Computed values

| compound | space group | system | theory | remark | highest zone-center phonon [cm-1] |
|---|---|---|---|---|---|
| MgGeN2 | I-42d | at 6 GPa | PET-OMat-S (machine-learned potential) | without LO-TO splitting | 743 |
| Pd4SnBi | F-43m | on the lattice of Ag4SnBi | DFT-r2SCAN | without LO-TO splitting | 190 |
| ZnCdSn₂P₂As₂ | C2, #5 | +1% uniaxial strain along [001] | DFT-r2SCAN | without LO-TO splitting | 327 |
| iron carbide Fe₂C | I4/mcm, #140 | on the lattice of Fe2B | SevenNet-l3i5 (machine-learned potential) | without LO-TO splitting | 267 |
| ordered Sn₀.₃₇₅Si₀.₁₂₅Ge₀.₅ | Cm, #8 | at 1 GPa | DFT-PBEsol | without LO-TO splitting | 338 |
| In2GaAl2N5 | I-4m2 | - | DFT-PBEsol | without LO-TO splitting | 712 |
| TiTe | I41md | on the lattice of HfTe | DFT-PBEsol | without LO-TO splitting | 209 |
| magnesium silver fluoride MgAgF₃ | R3̄, #148 | - | DFT-PBEsol | without LO-TO splitting | 440 |